Simulation summary

| Compound | Space group | Functional | Remark | Result |
|---|---|---|---|---|
| Ni-Cu compound Ni5Cu | Amm2 | DFT (r2SCAN) | - | density of states at the Fermi level 1.26 per eV per atom |
| La2Ce3YN6 (lanthanum cerium yttrium nitride) | C2/m | DFT (r2SCAN) | - | net spin moment 0.00 μ_B/atom |
| Pd2BiAs (palladium bismuth arsenide) | R-3m | DFT (r2SCAN) | - | formation energy per atom -0.20 eV/atom |
| Ir-Ga-Al compound IrGa2Al6 | P-62m | DFT (r2SCAN) | - | V/N 16.4 A^3/atom |
| Ra2CeIrO6 (radium cerium iridium oxide) | Fm-3m | DFT (r2SCAN) | - | average Bader charge of Ra 1.62 e; average Bader charge of Ce 2.23 e; average Bader charge of Ir 1.79 e; average Bader charge of O -1.21 e |
| Fr2InGaI6 (francium indium gallium iodide) | Fm-3m | r2SCAN + SOC | - | spin splitting of the valence band 0.00 meV; spin-splitting parameter α of the valence band 0.00 eV Å; CB spin splitting 0.00 meV; conduction band spin splitting parameter α_c 0.00 eV Å |
| Rb3PrAc2S6 | C2/m | r2SCAN+rVV10 | - | electric field gradient V_zz at Ac 14.7 ×10²¹ V/m²; EFG asymmetry parameter η at the Ac site 0.17 |
| U-Au-Ga compound UAuGa | P63/mmc | DFT (r2SCAN) | - | mean Bader basin volume V_Bader of U 20.3 Å3; mean Bader basin volume V_Bader of Au 22.9 Å3; mean Bader basin volume V_Bader of Ga 16.0 Å3 |
| SrGa4 | I4/mmm | DFT (r2SCAN) | - | unscreened Drude plasma frequency ħω_p 4.84 eV; lowest principal unscreened plasma frequency 2.92 eV; lowest plasmon frequency 13.23 eV; solar absorptance of an opaque sample 38 %; visible light transmittance of a 10 nm film 16 %; spectral width of the hyperbolic regime 0.21 eV |
| CsAg2SnCl8 (cesium silver tin chloride) | P-1 | r2SCAN+rVV10 shifted to the HSE06 gap | - | long-wavelength refractive index 3.02; ε_∞ 9.10; n(589 nm) 1.51; Δn (long-wavelength limit) 2.353; birefringence (λ = 589 nm) 1.172; direct optical absorption onset E_onset at 1 μm⁻¹ 0.74 eV |
| Gd-Ga compound GdGa | Cmcm | DFT (r2SCAN) | metallic, and in good metals electrons carry most of the heat | PBEsol Wiedemann-Franz electronic thermal conductivity κ_el at 300 K 9.9 W m-1 K-1; Pugh's ratio B/G 1.65; longitudinal wave velocity 3.96 km s⁻¹; transverse sound velocity 2.29 km s⁻¹; average sound velocity 2.54 km s⁻¹; Θ_D 261 K; theoretical minimum κ_L 0.56 W m-1 K-1 |
| NpB2 (neptunium boride) | P6/mmm | DFT (r2SCAN) | - | real relative permittivity (n² − k²) at 633 nm 1.0; imaginary permittivity ε″ at 633 nm 27 |
| Yb2O2(CN2) | P-3m1 | r2SCAN shifted to the HSE06 gap | - | n_⊥c (λ = 589 nm) 1.81; RI at 589 nm (along c) 2.11 |
| Sr-Ag-In compound SrAg3In3 | Pmmn | DFT (r2SCAN) | - | Fermi-level DOS projected onto Sr 4d orbitals (per eV per Sr atom) 0.38; Fermi-level DOS projected onto Ag 4d orbitals (per eV per Ag atom) 0.045; Fermi-level DOS projected onto In 5s orbitals (per eV per In atom) 0.070; Fermi-level DOS projected onto In 5p orbitals (per eV per In atom) 0.41 |
| Cs4HfSe4 | I-42m | r2SCAN+rVV10 | - | Cs 5p electron count per atom (filled states) 6.0; occupied Cs 5p band centre relative to the VBM -8.01 eV; Hf 5d electron count per atom (filled states) 2.8; Se 4p electron count per atom (filled states) 5.0; occupied Se 4p band centre relative to the VBM -0.93 eV |
| C13H13N3O3 | P21 | r2SCAN+rVV10 | - | calculated VBM–CBM gap 2.49 eV |
| AmCl5 (americium chloride) | P-1 | r2SCAN+rVV10 shifted to the HSE06 gap | - | refractive index (589 nm, 17° from c) 1.83; RI at 589 nm (vibration direction 43° from a) 1.89; refractive index at 589 nm for light polarized at 41° to b 2.35 |
| SrLaAgSeS2 | Cmcm | r2SCAN+rVV10 | - | electric field gradient V_zz at S 5.80 ×10²¹ V/m²; EFG asymmetry parameter η at the S site 0.06; absolute value of the nuclear quadrupole coupling constant of sulfur 9.73 MHz; highest pure quadrupole resonance frequency of sulfur 4.87 MHz |
| TlCuVCl5 | C2/c | r2SCAN+U+rVV10 | - | electron effective mass 3.50 mₑ |
| Ca-Mn-Pt compound Ca2MnPt3 | R-3m | DFT (r2SCAN) | - | V/N 18.7 A^3/atom |
| V13Ga3 | Amm2 | DFT (r2SCAN) | - | stiffness matrix element C11 252 GPa; stiffness matrix element C12 105 GPa; stiffness matrix element C13 70.5 GPa; stiffness matrix element C22 209 GPa; stiffness matrix element C23 102 GPa; stiffness matrix element C33 268 GPa |
| Tl2RhF5 | C2/c | DFT (r2SCAN) | - | V/N 17.0 A^3/atom |
| Mg2OsH4 (magnesium osmium hydride) | Cmcm | r2SCAN shifted to the HSE06 gap | - | calculated absorption onset energy minus bandgap 0.95 eV; direct optical absorption onset E_onset at 10 μm⁻¹ 3.47 eV; direct absorption coefficient at 589 nm 0.00 per μm; ideal PCE at 0.5 μm absorber thickness (direct transitions only) 2.3 % |
| Sr3Pb3SnS8 (strontium lead tin sulfide) | R-3m | r2SCAN+rVV10 | - | average Bader charge of Sr 1.53 e; average Bader charge of Pb 1.08 e; average Bader charge of Sn 1.70 e; average Bader charge of S -1.19 e |